Simulation summary

Formula	System	Theory	Remark	Molecular adsorption energy (negative if bound) [eV]
dried amorphous SiO2 with 1.4 × 10¹⁴ free OH/cm² and strained, exposed surface Si	MoOCl4 adsorbed, 1.45 nm² periodic slab model	HSE06-D3(BJ)//r2SCAN+rVV10	not checked against measurements; one patch of a glass that a learned potential made; the slab has a lower form	-0.92
Cu (111), bare	MoCl5 adsorbed on a full inhibitor layer of ethanol (bound by EtOH → C2H5O* + ½ H2; 4.7 per nm²), less one molecule per cell,, 1.48 nm² periodic slab model	optB88-vdW//r2SCAN+rVV10	not checked against measurements; the inhibitors move aside, over an unknown barrier	-2.83